Relaxed structures from a DFT study of interstitial H near the interface of amorphous Al2O3 on bixbyite In2O3(001)

They can include metastable forms and reference structures, such as a clean host or a free molecule. Learned potentials proposed many of the starting structures, and made any amorphous part.

A periodic cell (Al44HIn48O138, net moment 1 μB), relaxed in HSE06:
231
Lattice="10.1571 0 0 0 10.1571 0 0 0 26.5713" pbc="T T T"
O 6.443 3.994 0.172
O 1.945 4.493 0.255
O 3.87 9.489 0.359
In 2.678 7.781 0.952
In 7.869 2.689 1.121
In 0.085 4.951 1.085
In 7.612 7.759 1.147
In 0.211 9.84 1.076
In 5.29 0.576 1.249
In 2.71 2.792 1.242
In 5.355 5.437 1.27
O 9.31 1.243 2.1
O 1.194 6.432 2.14
O 6.313 9.096 2.131
O 4.189 4.048 2.24
O 4.006 6.796 2.328
O 1.713 9.171 2.413
O 8.738 4.135 2.481
O 6.796 6.347 2.526
O 9.075 8.667 2.474
O 3.661 1.345 2.55
O 6.495 1.732 2.629
O 1.368 3.635 2.681
In 7.823 0.127 3.327
In 2.65 5.247 3.317
In 0.481 7.761 3.648
In 9.976 2.676 3.683
In 5.521 7.768 3.668
In 4.912 2.683 3.764
In 2.663 0.157 3.992
In 7.792 5.227 4.061
O 1.347 1.702 4.83
O 6.44 3.684 4.824
O 9.106 6.81 4.801
O 4.005 8.728 4.754
O 8.744 1.276 4.864
O 3.656 4.139 4.909
O 1.728 6.361 4.877
O 6.789 9.192 4.852
O 6.319 6.441 5.231
O 1.252 9.112 5.203
O 4.097 1.336 5.275
O 9.203 4.037 5.257
In 0.153 0.498 6.219
In 2.684 2.707 6.224
In 7.774 2.699 6.227
In 5.218 4.903 6.239
In 0.156 5.59 6.221
In 2.671 7.78 6.213
In 7.754 7.783 6.208
In 5.227 9.969 6.206
O 6.339 1.364 7.176
O 1.268 4.054 7.2
O 4.095 6.441 7.194
O 9.181 9.124 7.17
O 8.731 6.366 7.549
O 3.642 9.205 7.538
O 1.716 1.285 7.572
O 9.114 1.729 7.631
O 6.794 4.127 7.553
O 1.334 6.819 7.641
O 6.407 8.756 7.617
O 4.024 3.668 7.67
In 7.752 0.171 8.398
In 2.681 5.246 8.43
In 4.863 7.797 8.746
In 0.492 2.711 8.751
In 5.568 2.707 8.771
In 9.948 7.789 8.756
In 2.676 0.167 9.097
In 7.767 5.251 9.086
O 6.413 6.828 9.83
O 6.785 1.291 9.93
O 4.011 1.734 9.927
O 9.112 3.672 9.862
O 1.327 8.763 9.885
O 8.723 9.216 9.923
O 1.706 4.131 9.974
O 3.635 6.387 9.954
O 1.243 1.366 10.319
O 6.365 4.071 10.292
O 9.19 6.44 10.32
O 4.084 9.156 10.305
In 5.194 0.535 11.318
In 2.68 2.695 11.334
In 7.772 2.722 11.273
In 0.135 4.888 11.296
In 5.249 5.61 11.274
In 2.686 7.817 11.291
In 7.725 7.798 11.27
In 0.117 9.999 11.294
O 4.132 4.042 12.162
O 6.289 9.142 12.219
O 1.235 6.431 12.341
O 9.142 1.373 12.359
O 6.413 1.819 12.627
O 8.753 4.121 12.631
O 6.802 6.371 12.594
O 9.098 8.778 12.624
H 1.332 1.303 12.692
O 1.353 3.678 12.743
O 4.034 6.875 12.675
O 1.693 9.16 12.661
O 3.644 1.301 12.842
In 7.666 0.132 13.425
In 2.739 5.28 13.381
In 0.389 7.747 13.786
In 4.923 2.735 13.856
In 9.994 2.727 13.909
In 5.52 7.745 13.922
In 7.873 5.31 14.142
In 2.562 0.055 14.288
O 3.82 4.245 14.806
O 8.916 6.984 14.853
O 6.986 8.952 14.871
O 4.17 9.047 14.983
O 1.054 1.413 15.104
O 6.718 3.569 15.085
O 8.675 1.121 15.194
O 5.801 1.244 15.207
O 6.118 6.142 15.241
O 2.145 6.276 15.249
O 9.345 4.159 15.321
O 1.1 8.899 15.43
Al 7.253 1.999 15.787
Al 8.001 8.065 15.943
Al 4.782 0.132 16.086
Al 10.139 0.17 16.095
Al 6.029 4.739 16.25
O 3.34 1.15 16.253
Al 3.054 4.921 16.281
O 1.601 3.86 16.421
Al 1.917 2.078 16.728
Al 0.053 4.762 16.713
Al 1.668 7.284 16.668
O 9.138 9.054 16.918
O 4.632 4.092 17.117
O 0.106 6.493 17.188
O 7.46 4.873 17.392
O 7.066 7.599 17.356
O 0.638 1.063 17.538
O 7.305 2.055 17.556
O 2.851 6.113 17.638
O 5.576 9.892 17.584
O 1.463 8.486 18.022
O 9.762 3.928 18.31
Al 7.997 3.47 18.409
Al 7.593 6.317 18.399
Al 9.863 8.133 18.356
O 2.457 2.766 18.466
Al 4.174 3.199 18.558
Al 5.858 8.293 18.576
Al 6.512 0.81 18.718
O 4.146 7.989 18.975
Al 0.763 0.698 19.275
Al 1.098 3.582 19.344
Al 2.602 8.705 19.348
O 5.013 1.811 19.38
Al 3.362 6.215 19.393
O 6.214 6.59 19.4
O 8.904 6.95 19.446
O 6.823 9.405 19.596
O 9.744 9.53 19.607
O 6.937 3.903 19.722
O 4.293 4.563 19.655
O 2.461 0.255 19.766
O 7.719 1.44 20.046
O 0.304 2.188 20.163
O 1.885 4.873 20.245
O 2.119 7.319 20.304
Al 5.947 5.311 20.594
Al 8.242 9.83 20.656
Al 3.934 1.014 20.776
Al 6.491 2.566 20.917
O 4.291 6.26 21.213
Al 8.571 6.781 21.251
Al 3.692 4.243 21.413
O 3.103 2.478 21.509
Al 9.261 2.263 21.553
Al 1.672 6.16 21.637
O 5.535 1.229 21.737
O 7.314 5.675 21.732
O 5.452 3.946 21.787
O 7.902 8.37 21.796
O 3.744 9.5 21.781
O 9.184 0.534 22.014
O 10.06 6.118 21.995
O 7.759 2.944 22.11
Al 3.992 7.718 22.193
O 0.147 3.389 22.491
O 2.494 4.674 22.681
Al 1.825 2.861 22.806
O 1.502 0.977 22.949
O 2.408 7.349 22.865
Al 6.946 4.242 23.085
Al 2.946 0.004 23.208
Al 6.946 8.306 23.338
Al 0.014 0.087 23.404
Al 9.972 4.956 23.394
Al 5.736 1.2 23.481
O 5.23 7.737 23.482
O 0.125 8.584 23.962
O 6.907 10.033 23.98
O 4.118 0.927 24.131
O 6.167 2.739 24.174
O 8.444 4.695 24.161
O 6.137 5.395 24.177
O 7.959 7.408 24.439
Al 1.77 7.709 24.543
O 1.646 3.159 24.587
O 0.871 5.878 24.555
O 2.509 9.357 24.661
O 9.497 1.063 24.783
Al 4.837 6.355 24.896
Al 2.326 4.866 25.148
Al 7.507 5.833 25.242
O 4.107 4.591 25.29
Al 7.932 0.358 25.378
Al 9.463 7.795 25.402
O 3.147 6.82 25.462
Al 0.471 2.263 25.578
Al 5.265 3.276 25.582
Al 3.231 0.483 25.756
O 6.033 6.723 26.294
O 0.89 8.087 26.332
O 8.624 9.161 26.32
O 4.217 2.013 26.438
O 1.592 1.182 26.533
O 6.951 1.166 26.528
O 8.799 6.357 26.54
O 9.582 3.226 26.564

A periodic cell (Al88HIn96O276, charge +1), relaxed in HSE06:
461
Lattice="10.1571 10.1571 0 -10.1571 10.1571 0 0 0 26.5713" pbc="T T T"
O -0.57 13.384 -0.002
O -3.712 3.997 0.171
O -3.708 14.152 0.177
O 1.947 4.5 0.257
O 1.949 14.654 0.266
O -6.286 9.488 0.365
O 3.87 9.489 0.36
In -7.478 7.783 0.955
In 2.679 7.781 0.952
In -2.289 2.693 1.122
In 0.086 4.955 1.081
In -2.544 7.762 1.148
In 0.212 9.843 1.076
In -2.285 12.848 1.123
In 0.086 15.112 1.087
In 0.211 19.998 1.079
In 2.71 2.796 1.241
In 7.612 7.761 1.15
In 2.711 12.95 1.245
In -4.802 5.439 1.27
In 5.354 5.437 1.271
In -4.867 10.734 1.252
In 5.29 10.733 1.25
O -0.847 1.246 2.104
O 1.194 6.434 2.142
O -3.843 9.098 2.133
O 6.313 9.098 2.134
O -0.845 11.402 2.104
O 1.194 16.591 2.144
O -5.967 14.207 2.243
O 4.191 14.208 2.242
O -6.15 6.799 2.332
O 4.006 6.798 2.331
O -8.444 9.173 2.418
O 1.713 9.173 2.415
O -1.418 4.137 2.482
O -3.361 6.35 2.527
O -1.082 8.67 2.476
O -1.416 14.294 2.485
O -3.362 16.506 2.529
O -1.083 18.827 2.478
O -6.496 11.505 2.554
O 3.663 11.504 2.553
O -3.661 11.891 2.633
O 6.496 11.892 2.631
O 1.37 3.636 2.683
O 1.373 13.793 2.688
In 2.65 5.249 3.314
In -2.334 10.287 3.326
In 7.824 10.288 3.326
In 2.651 15.408 3.316
In 0.48 7.763 3.646
In 0.483 17.922 3.649
In -0.181 2.679 3.681
In -4.638 7.771 3.666
In 5.52 7.77 3.666
In -0.18 12.837 3.683
In -5.245 12.842 3.764
In 4.915 12.844 3.763
In -7.495 10.319 3.991
In 2.663 10.318 3.99
In -2.364 5.23 4.058
In -2.364 15.388 4.06
O 1.347 1.708 4.838
O -1.05 6.813 4.805
O -6.151 8.734 4.758
O 4.007 8.734 4.756
O 1.348 11.862 4.834
O -3.718 13.846 4.825
O 6.441 13.846 4.827
O -1.049 16.972 4.803
O 3.654 4.144 4.913
O 1.728 6.362 4.877
O -3.369 9.197 4.854
O 6.79 9.197 4.853
O -1.413 11.437 4.868
O 8.745 11.437 4.869
O 3.659 14.303 4.911
O 1.731 16.525 4.88
O -3.837 6.445 5.231
O 6.321 6.447 5.234
O -8.904 9.12 5.208
O 1.253 9.115 5.206
O -0.953 4.04 5.257
O -6.062 11.498 5.278
O 4.098 11.5 5.278
O -0.954 14.199 5.26
In 0.155 0.505 6.221
In -2.38 2.704 6.224
In 2.684 2.708 6.224
In 0.157 5.59 6.214
In -7.486 7.79 6.213
In -2.406 7.785 6.201
In 2.673 7.782 6.204
In 7.758 7.789 6.203
In -4.934 9.972 6.202
In 5.232 9.977 6.199
In 0.152 10.659 6.213
In -2.383 12.863 6.223
In 2.686 12.872 6.218
In -4.938 15.064 6.231
In 5.219 15.067 6.234
In 0.157 15.755 6.216
O 1.265 4.054 7.208
O 4.096 6.446 7.191
O -6.058 6.451 7.195
O -0.979 9.129 7.169
O -3.822 11.528 7.174
O 6.341 11.527 7.18
O 1.271 14.219 7.196
O -0.974 19.289 7.173
O -6.515 9.214 7.548
O 3.645 9.208 7.538
O -1.04 1.739 7.638
O -3.36 4.133 7.554
O -1.426 6.368 7.553
O 1.338 6.821 7.638
O -3.752 8.759 7.616
O 6.412 8.765 7.616
O -8.443 11.452 7.591
O 1.713 11.451 7.576
O -1.042 11.891 7.635
O -3.363 14.289 7.555
O -1.424 16.533 7.551
O 1.335 16.986 7.643
O -6.134 13.829 7.67
O 4.024 13.833 7.671
In 2.68 5.242 8.413
In -2.417 10.336 8.379
In 7.759 10.336 8.391
In 2.685 15.42 8.419
In -5.294 7.806 8.748
In -0.215 7.785 8.735
In 4.872 7.8 8.728
In 0.494 12.883 8.741
In 0.494 2.715 8.765
In -4.587 12.871 8.767
In 5.575 12.876 8.761
In -0.207 17.958 8.754
In -2.389 5.252 9.086
In -7.478 10.338 9.108
In 2.68 10.334 9.08
In -2.39 15.418 9.079
O -3.737 6.833 9.834
O 6.409 6.837 9.833
O -1.042 3.681 9.872
O 3.646 6.374 9.94
O 1.31 8.759 9.879
O -1.458 9.214 9.908
O 8.721 9.228 9.927
O -3.362 11.457 9.93
O 6.797 11.459 9.93
O -6.139 11.905 9.934
O 4.019 11.898 9.927
O -1.041 13.838 9.863
O 1.326 18.936 9.888
O 1.705 4.161 9.991
O 1.706 14.31 9.959
O 3.634 16.559 9.958
O -3.792 4.078 10.299
O -0.952 6.447 10.331
O -6.069 9.167 10.319
O 4.072 9.162 10.305
O 1.259 11.536 10.333
O -3.79 14.237 10.294
O -0.974 16.61 10.322
O 1.253 1.388 10.363
In 2.68 7.77 11.225
In 0.051 10.043 11.212
In -2.38 2.729 11.276
In 2.68 2.71 11.344
In 0.135 4.902 11.305
In -4.912 5.626 11.268
In 5.255 5.614 11.275
In -7.479 7.838 11.298
In -2.422 7.792 11.272
In 7.72 7.81 11.268
In -4.955 10.7 11.314
In 5.222 10.703 11.29
In -2.385 12.893 11.269
In 2.685 12.899 11.307
In 0.133 15.065 11.286
In 0.116 20.171 11.297
H 2.523 10.17 12.121
O -3.831 9.155 12.21
O 6.281 9.155 12.219
O -6.027 14.222 12.175
O 4.138 14.215 12.169
O 1.228 16.607 12.346
O -0.992 1.386 12.372
O 1.236 6.527 12.408
O 1.905 9.486 12.444
O -0.99 11.543 12.36
O -1.409 4.138 12.63
O -3.359 6.382 12.604
O -0.976 8.77 12.602
O -3.739 11.978 12.626
O 6.403 11.982 12.629
O -1.421 14.304 12.627
O -3.378 16.552 12.601
O -1.073 18.948 12.627
O -6.129 6.887 12.675
O 4.003 6.894 12.671
O -8.488 9.203 12.659
O 1.346 13.841 12.708
O 1.349 3.711 12.751
O -6.547 11.478 12.836
O 3.574 11.471 12.823
In 2.746 5.299 13.41
In -2.466 10.302 13.413
In 7.664 10.29 13.43
In 2.727 15.45 13.385
In -5.241 12.885 13.845
In 4.901 12.903 13.847
In 0.377 17.92 13.79
In -0.162 2.722 13.898
In -4.64 7.748 13.924
In 0.29 7.674 13.883
In 5.49 7.766 13.927
In -0.176 12.955 13.893
In -2.342 5.27 14.147
In -2.306 15.495 14.145
In -7.597 10.217 14.279
In 2.534 10.328 14.415
O 3.799 4.215 14.808
O -3.151 8.956 14.848
O 3.753 14.366 14.809
O -1.306 6.924 14.91
O 6.947 8.967 14.884
O -1.267 17.171 14.851
O -5.983 9.052 14.97
O 4.13 9.076 14.978
O 1.039 1.391 15.068
O -3.475 3.573 15.089
O 0.917 9.159 15.137
O 1.041 11.734 15.111
O -3.451 13.737 15.079
O -4.09 6.129 15.249
O 6.074 6.143 15.244
O -1.512 11.317 15.184
O 8.65 11.267 15.195
O -4.38 11.406 15.208
O 5.764 11.417 15.209
O 2.144 16.453 15.249
O -0.859 4.101 15.322
O 2.176 6.285 15.334
O -0.824 14.372 15.318
O 1.096 19.051 15.44
Al -2.938 12.172 15.789
Al 7.231 12.156 15.785
Al -2.18 8.074 15.957
Al 7.977 8.083 15.951
Al -0.09 10.41 16.042
Al -0.034 0.163 16.09
Al -5.388 10.286 16.09
Al 4.772 10.289 16.097
Al -4.139 4.74 16.281
Al 3.072 4.819 16.308
O -6.839 11.286 16.251
O 3.307 11.308 16.279
Al -4.13 14.897 16.258
Al 3.04 15.103 16.287
O 1.573 3.819 16.393
O 1.581 14.071 16.477
Al 1.901 2.052 16.73
Al -0.003 4.665 16.725
Al 1.885 12.285 16.742
Al 0.028 14.952 16.728
Al 1.664 17.466 16.668
Al 1.708 7.008 16.887
O -1.005 9.051 16.891
O -1.036 19.218 16.922
O -5.515 14.202 17.12
O 4.609 14.252 17.123
O 0.083 6.384 17.207
O 0.095 16.679 17.195
O -2.691 4.856 17.403
O -3.095 7.591 17.361
O 7.051 7.595 17.362
O -2.71 15.03 17.4
O 0.622 1.056 17.533
O 0.616 11.223 17.519
O -4.578 9.884 17.578
O 5.558 9.882 17.589
O -2.864 12.213 17.556
O 7.272 12.205 17.551
O 2.853 16.301 17.638
O 2.866 5.942 17.739
O 1.466 8.41 17.962
O 1.454 18.659 18.032
O -0.409 3.869 18.331
O -0.418 14.099 18.316
Al -2.18 3.435 18.434
Al -2.554 6.309 18.404
Al -0.316 8.175 18.35
Al -2.173 13.623 18.419
Al -2.575 16.474 18.41
Al -0.303 18.289 18.358
O 2.45 2.771 18.46
O 2.434 12.916 18.479
Al -4.302 8.284 18.586
Al 5.844 8.284 18.581
Al -5.985 13.339 18.582
Al 4.154 13.354 18.567
Al -3.652 10.961 18.72
Al 6.489 10.962 18.723
O 4.123 7.956 18.941
O -6.01 7.996 18.99
Al 2.584 8.683 19.328
Al -9.405 10.842 19.277
Al 0.764 10.888 19.264
Al 1.081 13.762 19.344
Al 1.101 3.565 19.373
O -3.939 6.583 19.397
O 6.194 6.576 19.403
O -1.249 6.973 19.44
Al -7.556 8.71 19.355
O -5.154 11.945 19.385
O 4.988 11.956 19.373
Al 3.345 16.371 19.402
Al 3.405 6.193 19.465
O -1.266 17.107 19.452
O -3.322 9.397 19.587
O 6.797 9.401 19.607
O -0.4 9.548 19.588
O -0.432 19.686 19.607
O -3.243 3.9 19.727
O 4.303 4.533 19.691
O 2.448 10.39 19.739
O -3.229 14.05 19.732
O 4.278 14.716 19.662
O -7.703 10.415 19.769
O -2.444 11.593 20.042
O 7.703 11.601 20.027
O 0.309 2.17 20.183
O 0.296 12.362 20.161
O 1.869 15.054 20.229
O 1.888 4.842 20.293
O 2.108 7.299 20.291
O 2.118 17.487 20.315
Al -4.214 5.315 20.602
Al -4.2 15.453 20.611
Al -1.912 9.835 20.656
Al 8.227 9.83 20.659
Al -6.223 11.157 20.789
Al 3.932 11.166 20.774
Al -3.66 12.713 20.933
Al 6.493 12.724 20.927
O -5.863 6.26 21.214
O 4.292 6.27 21.216
Al -1.584 6.787 21.254
Al -1.585 16.94 21.261
Al 3.698 4.213 21.445
Al 3.701 14.395 21.421
O -7.051 12.618 21.53
O 3.101 12.63 21.505
Al -0.88 2.262 21.579
Al -0.886 12.425 21.567
Al 1.67 16.321 21.643
O -2.839 5.677 21.728
Al 1.671 6.151 21.65
O -4.618 11.379 21.745
O 5.536 11.386 21.737
O -2.837 15.827 21.737
O -2.251 8.376 21.795
O 7.896 8.37 21.799
O -6.417 9.5 21.785
O 3.737 9.502 21.776
O -4.698 14.099 21.811
O 5.455 14.104 21.795
O -0.099 6.116 21.998
O -0.964 10.691 22.007
O 9.171 10.689 22.019
O -0.097 16.278 22.003
O -2.389 2.947 22.108
O -2.392 13.095 22.119
Al -6.165 7.718 22.196
Al 3.993 7.725 22.208
O 0.157 3.393 22.507
O 0.151 13.551 22.498
O 2.515 4.665 22.719
O 2.492 14.83 22.669
Al 1.83 2.851 22.83
Al 1.829 13.022 22.812
O 2.405 7.348 22.862
O 2.411 17.504 22.872
O -8.664 11.128 22.956
O 1.5 11.14 22.95
Al -3.209 4.241 23.091
Al -3.207 14.39 23.101
Al -7.217 10.157 23.215
Al 2.944 10.169 23.208
Al -3.209 8.309 23.341
Al 6.947 8.307 23.346
Al 0.007 0.081 23.409
Al -0.189 4.96 23.404
Al 0.015 10.244 23.406
Al -0.184 15.117 23.404
O -4.926 7.74 23.483
O 5.231 7.739 23.489
Al -4.423 11.353 23.491
Al 5.736 11.357 23.483
O 0.126 8.585 23.962
O -3.248 10.033 23.984
O 6.905 10.033 23.985
O 0.124 18.737 23.966
O -6.044 11.084 24.135
O 4.117 11.09 24.13
O -1.716 4.693 24.167
O -4.02 5.399 24.176
O -3.987 12.892 24.183
O 6.17 12.897 24.174
O -1.711 14.849 24.171
O -4.018 15.553 24.182
O -2.195 7.408 24.439
O -2.197 17.564 24.444
Al 1.77 7.71 24.545
Al 1.77 17.864 24.55
O 1.654 3.147 24.605
O 0.871 5.877 24.556
O 1.651 13.321 24.592
O 0.875 16.034 24.561
O -7.649 9.355 24.669
O 2.512 9.358 24.657
O -0.663 1.061 24.787
O -0.66 11.223 24.782
Al -5.319 6.357 24.898
Al 4.84 6.352 24.905
Al 2.332 4.864 25.145
Al -2.652 5.835 25.246
Al 2.329 15.027 25.162
Al -2.649 15.99 25.25
O 4.115 4.591 25.308
O 4.109 14.748 25.289
Al -0.693 7.796 25.403
Al -2.223 10.518 25.381
Al 7.93 10.516 25.383
Al -0.695 17.953 25.408
O 3.148 6.819 25.458
O 3.147 16.975 25.469
Al 0.47 2.257 25.587
Al 0.474 12.422 25.579
Al -4.887 13.43 25.593
Al 5.266 13.433 25.583
Al -6.927 10.638 25.762
Al 3.232 10.64 25.757
O -4.123 6.725 26.294
O 6.035 6.725 26.299
O 0.893 8.087 26.331
O -1.53 9.164 26.321
O 8.623 9.162 26.324
O 0.889 18.243 26.337
O -5.939 12.168 26.444
O 4.217 12.171 26.44
O -1.358 6.36 26.542
O -8.567 11.334 26.542
O -3.204 11.324 26.532
O 1.593 11.339 26.533
O 6.949 11.326 26.531
O -1.357 16.515 26.545
O -0.574 3.226 26.568
